DFT results

Y2Au3Si (Fmmm) was studied in r2SCAN, where its hyperbolic bandwidth equals 0.00 eV and its average interband dielectric loss factor ε″ over the 800–2500 nm band equals 38. Within r2SCAN, Rh2Ir (Immm) is found to have a hyperbolic bandwidth of 0.00 eV and an average interband dielectric loss factor ε″ over the 800–2500 nm band of 79.